First-principles data

Calculations on argon in an interstitial position (Ar_i) in InAs (under the most favourable growth conditions for the dopant, Δμ_Ar = 0 eV relative to the elemental phase) with r²SCAN+rVV10 with HSE06 band edges (remark: a lower state may be missing; not checked against measurements) yield an energy of formation for net charge 0 with the electron chemical potential at the VBM of 3.03 eV and a defect formation energy E^f for a mid-gap Fermi level of 3.03 eV.

With LAK on r²SCAN geometries, we obtain for an O atom (neighbours Ga at 1.84 Å (which has 4 O), In at 2.09 Å (5 O), In at 2.13 Å (4 O); 2.38 Å from the defect) at an O vacancy (charge +1; the missing O was bonded to 2 In, 1 Ga and 1 Zn; nearest metals In at 1.8 Å, In at 2.1 Å, Ga at 2.1 Å, Zn at 2.7 Å and In at 3.1 Å) in amorphous InGaZnO4 (remark: a learned potential made the glass) a s contribution to the local spin moment in the PAW sphere of 0.008 electrons and a spin-up minus spin-down p occupancy of the atom's PAW sphere of 0.080 electrons.

Calculations on the reaction SiH3F* → SiH2F* + H* on Si-terminated tetragonal MoSi2(112) with optB88-vdW//rev-vdW-DF2 (remark: the same calculation in rev-vdW-DF2 missed its lab check) yield a barrier height from the adsorbed reactant to the transition state of 0.38 eV and a transition-state energy relative to the gas-phase reactant of 0.05 eV.

With r²SCAN on r²SCAN+rVV10 geometries, we obtain for the reaction Si-O + NH3 → Si-NH2 + H-O of one molecule with one Si-O bond in Si28B6P4O75 glass (a borophosphosilicate with Si, B and P in the atomic proportions 14:3:2) (single typical site: bond length 1.61 Å, Si under attack with 4 O neighbors, departing O with 2 Si neighbors and a bond angle of 139°) (remark: barely checked against measurements; the glass is a bond-switching model; probably about 0.2 eV too low, to judge by coupled cluster on molecules; a higher saddle may lie on the way) a TS energy (relative to the isolated molecule and bare glass) of 1.81 eV and an activation energy Ea from the lowest-energy pre-reaction state at the bond of 2.08 eV.